[r2SCAN meta-GGA] AgRhCa3 (Fmmm): reflectivity for light of wavelength 450 nm = 50 %, reflectivity for light of wavelength 550 nm = 56 %, reflectivity for light of wavelength 633 nm = 59 %, reflectivity for light of wavelength 650 nm = 60 %
[r2SCAN meta-GGA] TiSb2 (I4/mcm): reflectivity for light of wavelength 450 nm = 55 %, reflectivity for light of wavelength 550 nm = 54 %, reflectivity for light of wavelength 633 nm = 58 %, reflectivity for light of wavelength 650 nm = 58 %
[r2SCAN meta-GGA] InZnCaBa (F-43m): reflectivity for light of wavelength 450 nm = 62 %, reflectivity for light of wavelength 550 nm = 62 %, reflectivity for light of wavelength 633 nm = 59 %, reflectivity for light of wavelength 650 nm = 58 %
[r2SCAN meta-GGA] InVSc2C (P4/mmm): reflectivity for light of wavelength 450 nm = 48 %, reflectivity for light of wavelength 550 nm = 48 %, reflectivity for light of wavelength 633 nm = 47 %, reflectivity for light of wavelength 650 nm = 47 %
[r2SCAN meta-GGA] Ga3Rh9Y3Si2 (P-62m): reflectivity for light of wavelength 450 nm = 48 %, reflectivity for light of wavelength 550 nm = 54 %, reflectivity for light of wavelength 633 nm = 53 %, reflectivity for light of wavelength 650 nm = 53 %
[r2SCAN meta-GGA] Hf4InN2S (P-6m2): reflectivity for light of wavelength 450 nm = 51 %, reflectivity for light of wavelength 550 nm = 53 %, reflectivity for light of wavelength 633 nm = 54 %, reflectivity for light of wavelength 650 nm = 53 %
[r2SCAN meta-GGA] AuZn12Ga6 (R-3): reflectivity for light of wavelength 450 nm = 78 %, reflectivity for light of wavelength 550 nm = 76 %, reflectivity for light of wavelength 633 nm = 75 %, reflectivity for light of wavelength 650 nm = 75 %
[r2SCAN meta-GGA] In3AgZr5 (P63/mcm): reflectivity for light of wavelength 450 nm = 43 %, reflectivity for light of wavelength 550 nm = 45 %, reflectivity for light of wavelength 633 nm = 53 %, reflectivity for light of wavelength 650 nm = 54 %
[r2SCAN meta-GGA] Ni3Lu2B6 (Cmmm): reflectivity for light of wavelength 450 nm = 49 %, reflectivity for light of wavelength 550 nm = 53 %, reflectivity for light of wavelength 633 nm = 59 %, reflectivity for light of wavelength 650 nm = 59 %
[r2SCAN meta-GGA] Zn4Au3AgLa2 (P-4m2): reflectivity for light of wavelength 450 nm = 52 %, reflectivity for light of wavelength 550 nm = 65 %, reflectivity for light of wavelength 633 nm = 65 %, reflectivity for light of wavelength 650 nm = 66 %
[r2SCAN meta-GGA] AgOsLa2C (P4/mmm): reflectivity for light of wavelength 450 nm = 45 %, reflectivity for light of wavelength 550 nm = 49 %, reflectivity for light of wavelength 633 nm = 59 %, reflectivity for light of wavelength 650 nm = 58 %
[r2SCAN meta-GGA] Rh12LaB6 (R-3m): reflectivity for light of wavelength 450 nm = 56 %, reflectivity for light of wavelength 550 nm = 57 %, reflectivity for light of wavelength 633 nm = 59 %, reflectivity for light of wavelength 650 nm = 59 %